Computed values

When the C14 TaV2(10-10) surface (13.1 Å film) is calculated with BEEF-vdW, the E_vac − EF is 4.33 eV.
We ran PBEsol on the tetragonal Cr-Rh compound CrRh2(001) surface (I41/amd, tetragonal) (16.9 Å film) and found that its E_vac − EF is 4.94 eV.
When the tetragonal Nb-Pd-Zn compound NbPdZn2(110) surface (P4/mmm, tetragonal) (4.1 Å film) is calculated with r2SCAN, the E_vac − EF is 4.37 eV.
We ran MS-B86bl on a freestanding sheet of monoclinic MnCo2Se6 (manganese cobalt selenide) (C2/m, monoclinic) (1 layer) and found that its E_vac − EF is 5.47 eV.
We ran PBEsol on the orthorhombic SrFe2NAs(100) surface (Cmcm, orthorhombic) (5.8 Å film) and found that its E_vac − EF is 3.69 eV.
We ran PBEsol on the monoclinic Rh-Cu compound Rh3Cu7(110) surface (C2/m, monoclinic) (10.5 Å film) and found that its E_vac − EF is 4.84 eV.
We ran vdW-DF-cx on the hexagonal Sr-Ag-In compound SrAgIn(10-10) surface (P-62m, hexagonal) (6.7 Å film) and found that its E_vac − EF is 1.89 eV.
We ran HISS on the tetragonal Ta-Nb-Cr-Fe compound TaNbCrFe(110) surface (P4mm, tetragonal) (6.5 Å film) and found that its E_vac − EF is 4.75 eV.
When the trigonal Pd-Ni-In compound PdNi3In6(11-20) surface (P3m1, trigonal) (6.6 Å film) is calculated with r2SCAN, the E_vac − EF is 4.41 eV.
We ran LDA on the rhombohedral Sr-Au-Ag compound SrAuAg2(11-20) surface (R3m, rhombohedral) (4.7 Å film) (remark: doubtful) and found that its E_vac − EF is 3.97 eV.
When a slab cut parallel to the (10-10) plane of Gd-Pt-In compound GdPt2In (about 8 Å thick, with La for the outermost Gd) is calculated with PBEsol, the E_vac − EF is 3.57 eV.
We ran PBEsol on gallium at the germanium position in a sheet of Ge2PtSe2Te2 (1 in 10) (remark: doubtful) and found that its E_vac − EF is 5.44 eV.
We ran PBEsol on the (001) surface of SrIrSi (P213) (6.4 Å film) and found that its E_vac − EF is 3.47 eV.
When the rhombohedral Rh-Pt compound RhPt(10-11) surface (R-3m, rhombohedral) (9.4 Å film) is calculated with HSE06, the E_vac − EF is 5.32 eV.
When the monoclinic Ni-Au-Ag-Sn compound Ni2AuAgSn4(010) surface (C2/m, monoclinic) (6.1 Å film) is calculated with r2SCAN, the E_vac − EF is 4.30 eV.
When the tetragonal Sc3GeN(101) surface (P4/mbm, tetragonal) (7.1 Å film) is calculated with r2SCAN, the E_vac − EF is 3.02 eV.
We ran HSE06 on the (11-20) surface of CoCu6Al (R-3m) (10.1 Å film) (remark: doubtful) and found that its E_vac − EF is 4.64 eV.
When the (100) surface of YScAs (P4/nmm) (4.1 Å film) is calculated with r2SCAN, the E_vac − EF is 3.38 eV.
We ran PBEsol on the orthorhombic Pd-Cu-Ga compound Pd3CuGa2(010) surface (Ibam, orthorhombic) (13.1 Å film) and found that its E_vac − EF is 4.82 eV.
We ran LDA on the cubic Ta-V-Ru-Al compound TaVRuAl(110) surface (F-43m, cubic) (8.7 Å film) and found that its E_vac − EF is 4.75 eV.
We ran HSE06 on the hexagonal Pd-Sn compound Pd2Sn3(0001) surface (P63/mmc, hexagonal) (13.0 Å film) and found that its E_vac − EF is 3.94 eV.
We ran PBEsol on a (10-10) film of Zr6AlAs2 (about 13 Å thick (on the ordered crystal's own axes)) and found that its E_vac − EF is 3.56 eV.
When the rhombohedral Co-Pt-Ni compound Co2PtNi2(10-11) surface (R-3m, rhombohedral) (6.7 Å film) is calculated with r2SCAN, the E_vac − EF is 4.83 eV.
We ran HSE06 on a slab cut parallel to the (0001) plane of Pt-In compound Pt2In3 (about 11 Å thick, with Sn for the outermost In) and found that its E_vac − EF is 4.29 eV.